* CuAl2Se3I (space group Cm): DFT (r2SCAN) calculated energy gap 1.60 eV
* magnesium aluminum selenide MgAl2Se4 (space group I-4), neutral Al-on-Mg antisite defect (Al_Mg), 56-atom cell: DFT (r2SCAN) average outward displacement of the defect's nearest neighbors -0.137 Å, displacement d_max of the most displaced host atom 0.138 Å
* hafnium tin antimonide Hf5SnSb2 (space group I4/mcm): DFT-PBEsol volume per atom 21.0 Å^3/atom
* Ga2SiSe (space group I-42d): r²SCAN+D3(BJ) volume per atom 23.0 Å^3/atom
* orthorhombic PVO4 (space group Cmcm), Sn substitutional on P (Sn_P), 1 in 6: DFT (r2SCAN) (remark: not the ground state) calculated widest gap in the density of states around E_F 0.497 eV, calculated energy gap between occupied and unoccupied states 0.091 eV
* (001)-oriented intermetallic Mn5Fe2 surface (space group C2/c), 9.4 Å film: DFT-PBEsol (remark: doubtful) surface energy 3.66 J m⁻²
* intermetallic Hf3Mn2Pd (space group P4/mmm): BEEF-vdW (remark: doubtful: it includes the strain energy of another functional's geometry) E_f -0.38 eV/atom
* scandium bismuth selenide Sc2BiSe (space group R-3m): DFT-PBEsol (remark: without LO-TO splitting) highest-frequency Γ mode without LO–TO splitting 238 cm⁻¹
* AgAlSnTe4 (space group I-4): DFT (r2SCAN) cell length a 6.329 Å, lattice parameter c 11.88 Å
* WMoSi2C4 (space group P3m1): DFT-PBEsol bulk elastic modulus 236 GPa
* (100)-oriented intermetallic ZrTiZnGa surface (space group I-4m2), 6.2 Å film: HISS+SOC calculated energy gap 0.00 eV
* Ga3SiCN3 (space group Pm): DFT (r2SCAN) calculated widest gap in the density of states around E_F 3.037 eV, calculated energy gap between occupied and unoccupied states 3.037 eV
* silver cadmium aluminum sulfide AgCd2AlS4 (space group I-42m), (100)-oriented surface, 14.3 Å film: DFT (r2SCAN) calculated energy gap 1.58 eV
* rock-salt scandium monoselenide (space group Fm-3m), Li substitutional on Sc (Li_Sc), 1 in 16: AM05 (remark: doubtful: it includes the strain energy of another functional's geometry) substitution energy -0.35 eV
* intermetallic WNi2 (space group Immm), neutral Ni-site vacancy (V_Ni), 27-atom cell: hybrid DFT (HSE06) D(E) averaged from about 0.4 eV below to about 0.4 eV above E_F 0.433 states/eV per atom
* (11-20)-oriented intermetallic Co4Pd surface (space group R-3m), 7.6 Å film: hybrid DFT (HSE06) (remark: doubtful: it includes the strain energy of another functional's geometry) surface energy 1.55 J m⁻²